{"formula": "HfTi₂SbN₂", "sg": "P6₃/mmc", "xc": "DFT-PBEsol", "bulk modulus B_0 [GPa]": 189}
{"formula": "TaNiB₂", "sg": "Pnma", "xc": "DFT-r2SCAN", "bulk modulus B_0 [GPa]": 302}